gas-phase ion-pair formation e⁻ + TaCl4(OtBu) → TaCl3(OtBu)⁺ + Cl⁻ + e⁻ | r2SCAN-D4//ωB97X-D3(BJ) (remark: not checked against measurements) | 0 K thermochemical limit for the reaction: 6.51 eV
amorphous indium gallium zinc oxide with an atomic ratio of In:Ga:Zn = 4:1:1, Zn atom (bonded to 4 O at 1.94 to 2.08 Å), defect-free, melt-quenched sample 3 | r2SCAN (remark: such values missed their lab check; a learned potential made the glass) | electric quadrupole interaction constant C_Q(⁶⁷Zn): 14.5 MHz | electric-field-gradient (EFG) asymmetry η: 0.87
F dopant at the O site of amorphous In-Ga-O with cation ratio In:Ga = 1:5, on a threefold O site with Ga (1.84, 1.87 Å) and In (2.09 Å) neighbors in the defect-free host, Fermi energy at the conduction band edge, with respect to ½F2 and ½O2 | r2SCAN (remark: a learned potential made the glass; not checked against measurements; one site in one model; includes a lasting rearrangement of the glass) | E_f (q = +1): -0.58 eV
isolated neutral Mg–Sn atom pair, positive sign corresponds to δ+ on Sn, lowest electronic state obtained | scalar-relativistic r2SCAN | net electric dipole at a pair distance of 1.8 Å: -1.67 D | net electric dipole at a pair distance of 2 Å: -2.16 D | net electric dipole at a pair distance of 2.2 Å: -2.54 D | net electric dipole at a pair distance of 2.4 Å: -2.81 D